Compound & Symmetry & Theory & Heat of formation [eV per atom] \\
\hline
Tb$_2$BaO$_4$ & Pnma & r²SCAN+rVV10 & -3.66 \\
Cr$_2$MgB$_6$ & Immm & r²SCAN & -0.24 \\